First-principles data

Formula	Case	Method	Remark	Result
gas-phase dissociation CHF=CF → CHF + CF	parent molecule: 1,2-difluorovinyl radical	B2GP-PLYP-D3(BJ)//ωB97X-D3(BJ)	not checked against measurements	bond dissociation energy at 0 K 4.49 eV
amorphous InGaZnO$_{4}$	Ga atom (bonded to 5 O; 3.84 Å from the defect) at an O vacancy (charge +2; the missing O was bonded to 2 In and 1 Zn; nearest metals Zn at 2.0 Å, In at 2.1 Å, In at 2.3 Å, Zn at 2.7 Å and Zn at 3.1 Å)	LAK on r2SCAN geometries	such values missed their lab check; a learned potential made the glass; the sign means little, as η is near 1	quadrupole coupling C_Q of ⁷¹Ga 18.7 MHz
dissociative ionization of gas-phase SbH$_{2}$ by electron impact to give SbH⁺ + H + 2e⁻	-	ωB97M-V//ωB97X-D3(BJ)	not checked against measurements	thermochemical threshold energy at 0 K 11.21 eV
the gas-phase reaction Al(vinyl)3 → Al(vinyl)2 + vinyl	-	CCSD(T)//PBE0-D3(BJ)	not checked against measurements	bond dissociation enthalpy at 298 K 385.8 kJ/mol